First-principles data

Q: What does rev-vdW-DF2 give for the band of the Si-O stretch of OH bonded to Si (mixed with the antisymmetric Si-O stretch of OH bonded to Si; the higher in wavenumber of 2 such; 3 modes per cell) at the reacting site after the step O-H* + HfCl4 → O-HfCl3* + HCl on (0001) surface of α-quartz SiO2 bearing 9.7 geminal silanols per nm² (lateral cell size 1.4 nm²) (remark: the product may have lower forms)?
A: The mean length of the stretching bonds is 1.624 Å.

Task: estimate the PBEsol result for the band of the C-H stretch of CH bonded to two C and Hf (10 modes per cell) at the reacting site after the step O-H* + HfCp2Cl2 → O-Hf(C5H5)2Cl* + HCl on hydroxylated monoclinic HfO2(-111) slab carrying 2.3 bridging and 2.3 terminal OH groups per square nanometer (lateral cell size 1.3 nm²) (remark: the product may have lower forms).
Answer: mean length of the stretching bonds 1.092 Å

Task: estimate the r2SCAN+rVV10 result for the band of the Si-H stretch of SiH bonded to three Si (mixed with the antisymmetric Ge-H stretch of GeH3 bonded to Ge; 2 modes per cell) at the reacting site after the step Ge2H6(g) → GeH3* + GeH3* (at two bonded surface atoms (bare Ge and bare Ge)) on H-terminated Si(110) (apart from the reaction site) (lateral cell size 1.3 nm²) (remark: the product may have lower forms).
Answer: mean length of the stretching bonds 1.492 Å, Cartesian force constant between the bond's two atoms (along the bond) 16.0 eV/Å² and share of the named motion in the band 75 %

Q: What does r2SCAN+rVV10 give for the band of the antisymmetric Ru-O stretch of O bonded to C and three Ru (mixed with the skeletal bend at Ru bonded to O and 9 Ru; 2 modes per cell) at the reacting site before the step OMe* → H2C=O* + H* (earlier: OMe is adsorbed alone) on bare Ru(0001) (1.0 nm² cell)?
A: The mean length of the stretching bonds is 2.148 Å, the Cartesian force constant between the bond's two atoms (along the bond) is 5.2 eV/Å² and the share of the named motion in the band is 68 %.